Simulation summary

Q: What does r2SCAN+rVV10 give for SrAl2HfO6 (R32) (at the lattice parameters of BaAl2HfO6)?
A: The electron effective mass is 0.65 mₑ.

Q: What does HSE06@PBE give for PdPtSe4O10 (P-1)?
A: The computed E_g is 2.21 eV.

Task: estimate the DFT-r2SCAN result for a freestanding sheet of HfPtS2Se2 (+3.2% in-plane biaxial strain) (remark: doubtful).
Answer: hole effective mass m_h* harmonically averaged over directions 0.552 mₑ and ΔE vs. the undeformed cell 18.44 meV atom⁻¹

Task: estimate the DFT-PBEsol result for α-GaN (external pressure of 4 GPa).
Answer: static dielectric constant 10.1
As measured, GaN (P63mc) at ambient pressure has a static permittivity of 9 (300 K).

Q: What does RPBE give for Li9Si4 (P63/mmc) (remark: doubtful: it includes the strain energy of another functional's geometry)?
A: The formation enthalpy is -0.22 eV atom⁻¹.

Task: estimate the MACE-MPA-0 (machine-learned potential) result for CdZnTi2O6 (R3) (under biaxial strain of +0.5% in the (0001) plane).
Answer: atomic volume 11.5 Å3/atom

Task: estimate the DFT (LDA) result for LaMnSi (P4/nmm) (in the ferromagnetic phase).
Answer: magnetic moment 0.57 μB per atom
Experimentally, LaMnSi (PbFCl type, P4/nmm) has a saturation moment per atom of 0.08 μB.

Task: estimate the DFT-PBE result for wurtzite CdS (P63mc).
Answer: G_Hill 17.06 GPa, E_VRH 46.23 GPa, elastic stiffness constant C11 77.38 GPa, elastic stiffness constant C12 44.10 GPa and elastic stiffness constant C13 37.61 GPa
Experimentally, it has a shear modulus of 15 GPa (hexagonal, polycrystal, 293 K), a Young's modulus of 45 GPa, a C11 of 84.31 GPa (hexagonal, single crystal, 298 K), a C12 of 52.08 GPa (wurtzite, single crystal, 300 K, adiabatic) and a C13 of 45.67 GPa (hexagonal, single crystal, 298 K).